Si on Zr's site in reidite (ZrSiO4) (I41/a) was studied in DD-RSH-CAM, where its transition level above valence band (+3/+2) equals 1.54 eV, its transition level below conduction band (+3/+2) equals 5.77 eV, its transition level above valence band (+2/0) equals 2.66 eV, its transition level below conduction band (+2/0) equals 4.65 eV, its transition level above valence band (0/-1) equals 5.02 eV and its transition level below conduction band (0/-1) equals 2.28 eV.
Within r2SCAN with HSE06 band edges, a vacant barium site in monoclinic barium disilicate (site 8f at 0.16 0.45 0.44) (remark: further charges may be stable) is found to have a transition level above valence band (-1/-2) of 2.49 eV and a transition level below conduction band (-1/-2) of 4.08 eV.
Within r2SCAN with HSE06 band edges, interstitial S in Y3GaS6 (Cmc21) is found to have a transition level above valence band (+2/0) of 0.80 eV, a transition level below conduction band (+2/0) of 2.30 eV, a transition level above valence band (0/-2) of 2.25 eV and a transition level below conduction band (0/-2) of 0.85 eV.
Hydrogen in an interstitial position in ZrNBr (zirconium nitride bromide) (R-3m) was studied in DD-RSH-CAM, where its transition level above valence band (+1/-1) equals 2.23 eV and its transition level below conduction band (+1/-1) equals 0.67 eV.
Within DD-RSH-CAM, interstitial N in LiSi2N3 (Cmc21) (remark: further charges may be stable) is found to have a transition level above valence band (+2/+1) of 1.26 eV, a transition level below conduction band (+2/+1) of 6.40 eV, a transition level above valence band (+1/-1) of 3.53 eV, a transition level below conduction band (+1/-1) of 4.13 eV, a transition level above valence band (-1/-3) of 4.89 eV and a transition level below conduction band (-1/-3) of 2.77 eV.
Within hybrid DFT (HSE06), a vacant mercury site in ordered Hg0.5Zn0.5S (Pmn21) (remark: further charges may be stable) is found to have a transition level above valence band (+2/0) of 0.64 eV, a transition level below conduction band (+2/0) of 0.85 eV, a transition level above valence band (0/-2) of 0.73 eV and a transition level below conduction band (0/-2) of 0.77 eV.
A fluorine-for-tellurium substitution in Cu2CdGeTe3S (Cm) (site 2a at 0.63 0 0.19) was studied in r2SCAN+rVV10 with HSE06 band edges, where its transition level above valence band (+1/-1) equals 0.46 eV and its transition level below conduction band (+1/-1) equals 0.29 eV.
A nitrogen-for-oxygen substitution in Y2Mo3O12 (yttrium molybdate) (Pba2) (site 4c at 0.01 0.37 0.43) was studied in r2SCAN with HSE06 band edges, where its transition level above valence band (+1/0) equals 0.94 eV, its transition level below conduction band (+1/0) equals 4.09 eV, its transition level above valence band (0/-1) equals 2.34 eV and its transition level below conduction band (0/-1) equals 2.69 eV.
Within r2SCAN with HSE06 band edges, Si on Al's site in FeAl3 (P42/mnm) (site 8j at 0.34 0.34 0.26) (remark: further charges may be stable) is found to have a transition level above valence band (+1/0) of 0.65 eV and a transition level below conduction band (+1/0) of 0.01 eV.
A vacant boron site in LiB13C2 (Imma) (site 4e at 0 0.25 0.86) was studied in hybrid DFT (HSE06) (remark: further charges may be stable), where its transition level above valence band (+1/0) equals 0.71 eV, its transition level below conduction band (+1/0) equals 2.68 eV, its transition level above valence band (0/-1) equals 0.89 eV and its transition level below conduction band (0/-1) equals 2.50 eV.
A vacant rubidium site in Rb2(OH)Br (P21/m) (site 2e at 0.21 0.25 0.38) was studied in hybrid DFT (HSE06) (remark: further charges may be stable), where its transition level above valence band (0/-1) equals 0.88 eV and its transition level below conduction band (0/-1) equals 4.17 eV.
O vacancy in Mg5(BO3)3F (Pnma) (site 8d at 0.01 0.14 0.81) was studied in hybrid DFT (HSE06) (remark: further charges may be stable), where its transition level above valence band (+2/0) equals 3.86 eV, its transition level below conduction band (+2/0) equals 3.41 eV, its transition level above valence band (0/-1) equals 6.92 eV, its transition level below conduction band (0/-1) equals 0.35 eV, its transition level above valence band (-1/-2) equals 7.25 eV and its transition level below conduction band (-1/-2) equals 0.02 eV.
Within r2SCAN with HSE06 band edges, a lithium self-interstitial in Li8N2Te (I41md) is found to have a transition level above valence band (+1/0) of 3.21 eV and a transition level below conduction band (+1/0) of 0.18 eV.
Within r2SCAN+rVV10 with HSE06 band edges, hydrogen in an interstitial position in Cu2MgSnTe4 (I-4) is found to have a transition level above valence band (+1/0) of 0.69 eV and a transition level below conduction band (+1/0) of 0.02 eV.
Within hybrid DFT (HSE06), interstitial O in InVO4 (Cmcm) (remark: further charges may be stable) is found to have a transition level above valence band (+1/0) of 1.74 eV, a transition level below conduction band (+1/0) of 2.97 eV, a transition level above valence band (0/-2) of 3.52 eV and a transition level below conduction band (0/-2) of 1.19 eV.
Within hybrid DFT (HSE06), Al on Si's site in chalcopyrite CdSiAs2 (I-42d) is found to have a transition level above valence band (0/-1) of 0.02 eV and a transition level below conduction band (0/-1) of 1.41 eV.